First-principles data

| formula | space group | theory | result |
|---|---|---|---|
| C₂NbY₂ | C2/c | r2SCAN | absorption cross section per unit volume of a small sphere in water from 400 to 700 nm 16 μm²/μm³; absorption cross section per unit volume of a small sphere in water from 700 to 1350 nm 9.0 μm²/μm³ |
| Fe₇O₁₅Ti₃ | Cc | r²SCAN+U | atomic volume 10.4 Å³ per atom |
| Ti3CoPd2 | P4/mmm | r2SCAN | absorption cross section per unit volume of a small sphere in water from 400 to 700 nm 15 μm²/μm³; absorption cross section per unit volume of a small sphere in water from 700 to 1350 nm 6.0 μm²/μm³ |
| Ag₃Ca₂InSn₄ | P4̄m2 | r2SCAN | lightness (L*) 78; a* -2; CIELAB b* -3; C* 3 |
| K₂MnPo₂ | Ibam | r²SCAN+rVV10 | ΔE_f -0.87 eV/atom |
| Au₂Bi₆NiPd | P2₁/c | r²SCAN+rVV10 | plasma frequency 3.86 eV; Fermi velocity v_F (rms) 5.58 ×10⁵ m/s; product of resistivity and mean free path 19.7 ×10⁻¹⁶ Ω m²; smallest intraband plasma frequency 3.62 eV; Drude plasma energy (maximum over directions) 4.13 eV; product of resistivity and electron mean free path along the most favourable axis 17.8 ×10⁻¹⁶ Ω m² |
| MnTeS4 | P2/m | r²SCAN+rVV10 | centre of gravity of the occupied S 3p states with respect to the Fermi energy -3.61 eV |
| GeSiSr₂Zn₂ | P6̄m2 | r2SCAN | distance between the nearest zinc and germanium atoms 2.49 Å; distance between the nearest zinc and silicon atoms 2.49 Å; distance between the nearest strontium and zinc atoms 3.35 Å |
| Cl₆Hg₂In₂Zr | C2/m | r²SCAN + SOC | spin splitting of the valence band 0.00 meV; spin-splitting parameter α of the valence band 0.00 eV Å; conduction-band spin splitting 0.00 meV; SOC-induced spin-splitting parameter α (conduction band) 0.00 eV Å |
| InTaVO6 | C2/c | r²SCAN+U | calculated lowest direct bandgap 1.07 eV; calculated band gap with SOC 1.06 eV |
| Co₃CrV₂ | Cmmm | r2SCAN | net magnetic moment μ 0.00 μB per atom |
| Br₈CdGe₃ | R3̄m | r²SCAN+rVV10 | V_zz at the Cd nucleus 0.46 ×10²¹ V/m²; η_Q(Cd) 0.00; V_zz at the Ge nucleus 0.67 ×10²¹ V/m²; η_Q(Ge) 0.12; unsigned quadrupole coupling constant (QCC) of Ge 3.16 MHz; maximum germanium nuclear quadrupole resonance (NQR) frequency 0.526 MHz |
| Pt₂SiSnTi₂ | Pm | r2SCAN | effective electron mass at 6° to the [101] direction 0.70 m₀; electron effective mass along b 0.81 m₀; effective electron mass at 6° to the [101̄] direction 0.85 m₀ |
| Ca₅Ir₁₉Si₁₂ | P6̄2m | r2SCAN | atomic volume 15.6 Å³ per atom |
| Al₂CPdTi₃ | Fd3̄m | r2SCAN | V_zz at the C nucleus -0.43 ×10²¹ V/m²; η_Q(C) 0.00 |
| YNiZn4 | Pmma | r2SCAN | absorption cross section per unit volume of a small sphere in water from 400 to 700 nm 16 μm²/μm³; absorption cross section per unit volume of a small sphere in water from 700 to 1350 nm 5.6 μm²/μm³ |
| antipovite (Cu₅O₁₀P₂) | - | r2SCAN | hole effective mass at 30° from the normal to the ac plane 2.4 m₀; m_h at 29° to [100] 7.9 m₀ |
| As₄Hf₃NiPd₃ | Pm | r2SCAN | average Bader charge of Hf 1.73 e; average Bader charge of Ni -0.09 e; average Bader charge of Pd -0.53 e; average Bader charge of As -0.87 e |
| Al₆B₄Cu₂O₁₇ | Cm | r²SCAN+U | largest spin magnetic moment in an atom-centered sphere 0.72 μ_B |
| α-europium(II) metaborate | - | r2SCAN | ΔE_f -2.87 eV/atom |
| O₆Sc₃Y | P2₁/m | r2SCAN | Y 4d electron count per atom (filled states) 1.2; barycentre of the filled part of the Y 4d band referenced to the valence band edge E_v -2.61 eV; Sc 3d electron count per atom (filled states) 1.2; barycentre of the filled part of the Sc 3d band referenced to the valence band edge E_v -2.72 eV; O 2p electron count per atom (filled states) 5.0; barycentre of the filled part of the O 2p band referenced to the valence band edge E_v -2.18 eV |
| N₂STi₂ | P3̄m1 | HSE06 | calculated lowest direct bandgap 1.38 eV; calculated band gap with SOC 0.29 eV; calculated minimum direct band gap with spin-orbit coupling 1.38 eV |
| C₁₆H₁₅IN₂ | P1̄ | r²SCAN+rVV10 shifted to the HSE06 gap | refractive index for 589 nm light polarised at an angle of 47° to the b-axis 1.68; n(589 nm) at 39° from c 2.07; refractive index for 589 nm light polarised at an angle of 43° to the b-axis 3.22 |
| Ba3(SeO3)2Br2 | C2/c | r2SCAN | average electron effective mass 1.10 m₀ |